HSE06 gives Ba₄SrAu₂S₇O (Cm) ((100) biaxial strain, ε = +3%) (remark: without LO-TO splitting) a top zone-centre optical mode of 508 cm⁻¹.
SevenNet-0 (machine-learned potential) gives Ga2NP (R3m) (+1.5% biaxial strain in the (0001) plane) (remark: without LO-TO splitting) a top zone-centre optical mode of 485 cm⁻¹.
r2SCAN predicts that Sr₃SSe₂ (P3̄m1) (remark: without LO-TO splitting) has a top zone-centre optical mode of 235 cm⁻¹.
MACE-MPA-0+D3(BJ) (machine-learned potential) gives solid hydrogen peroxide (HO) (under an applied pressure of 4 GPa) (remark: without LO-TO splitting) a top zone-centre optical mode of 3029 cm⁻¹.
MACE-MPA-0 (machine-learned potential) gives Cs₃AuCl₂ (I4/mmm) (remark: without LO-TO splitting) a top zone-centre optical mode of 101 cm⁻¹.
PBEsol predicts that Na₂HgSnS₃Te (Cm) (at the lattice parameters of Ag₂HgSnS₃Te) (remark: without LO-TO splitting) has a top zone-centre optical mode of 362 cm⁻¹.
PBEsol gives AuInI₄ (I4̄) (remark: without LO-TO splitting) a top zone-centre optical mode of 173 cm⁻¹.
LDA gives CaZnBr₂ (R3̄m) (remark: doubtful: it relaxed to a cell whose proportions differ from the given one's by over 8%; without LO-TO splitting) a top zone-centre optical mode of 248 cm⁻¹.